| Formula | Symmetry | Method | Result |
|---|---|---|---|
| Ba6As2PCl3 | C2/m | r2SCAN+rVV10 | energy separation ΔE to the next valence band 0.00 eV |
| Ca2CoWO6 | C2/m, no. 12 | r2SCAN+U | pressure derivative of the band gap -21.8 meV/GPa; calculated bandgap volume deformation potential α_V 3.31 eV; calculated volume deformation potential of the minimum direct band gap 2.59 eV; normalized volume derivative of the magnetic moment, (V/M)(dM/dV) 0.01; bulk modulus B 152 GPa |
| Pu2OSeBr2 | Pmc2_1, no. 26 | r2SCAN+rVV10 shifted to the HSE06 gap | long-wavelength index of refraction 2.32; high-frequency dielectric constant ε_∞ 5.40; optical constant n at 589 nm 2.79; optical anisotropy Δn in the long-wavelength limit 0.176; refractive-index anisotropy at 589 nm 0.733; photon energy hν at the 1 per micron onset of direct absorption 1.94 eV |
| La4AsSe3 | Pm-3m | r2SCAN+rVV10 | real dielectric function ε_1(633 nm) 2.3; Im(ε) at 633 nm 2.4 |